Simulation summary

1. Nb₅CoRu₅Pt (Imm2): GGA-PBEsol (remark: doubtful: the cell and its end members may not have kept one structure) mixing energy relative to Nb₅Ru₆Pt and Nb₅Co₆Pt in the Immm structure -6.510 meV/atom
2. Sc₇SnO₁₂ (P1), close pair: MACE-MPA-0 (machine-learned potential) pair interaction energy E_int (negative values indicate attraction) 0.518 eV
3. MgScInS4 (Imma), As substituting for S (next to 1 In, 2 Mg and 1 Sc), 1 in 16: GW (G₀W₀@HSE06) (remark: doubtful) calculated largest gap near EF 1.073 eV, calculated ε(lowest unoccupied) − ε(highest occupied) 1.073 eV
4. Pb6Sn2Se3Te5 (Amm2), neutral Pb interstitial, 32-atom cell, from the pure elements: PET-MAD-S 1.6 (machine-learned potential) E_f 2.07 eV
5. Hf4FeIr3 (I4/mmm), neutral Ir vacancy (8-fold site), 32-atom cell: r²SCAN average outward movement of the atoms coordinating the defect site -0.062 Å, maximum change in position of a host atom 0.090 Å
6. WMo₂Al (P4₂/mmc), Re replacing W (ReW), 1 in 8: HSE06 ΔE_sub -0.31 eV
7. Sr2CdO3 (P-3m1), (10-10) surface, 15.4 Å film: GGA-PBEsol (remark: doubtful: the cells may differ in a second way, such as a distortion that only some of them made, so their differences needn't come from the stated change) ionization potential (IP) 3.64 eV
8. distrontium stannate (Sr₂SnO₄) (Cmce), vanadium replacing Sr, 8.33% V: GGA-PBEsol (remark: doubtful: two programs disagree under PBEsol) largest single-site spin moment (m_max) 1.917 μ_B